rev-vdW-DF2 gives a neutral Pd vacancy (site 2 of 2) in PtPd4Se8 [R-3m] (52-atom cell) a density of states within about 0.4 eV of the Fermi energy of 0.458 states/eV per atom.